Compound  Space group  Theory  Remark  Formation energy per atom [eV atom⁻¹]
Zr2N2S  P63/mmc  DFT (PBEsol)  -  -1.84
AlSc4Y2N7  I4mm, #107  r2SCAN meta-GGA  doubtful: it includes the strain energy of another functional's geometry  -1.90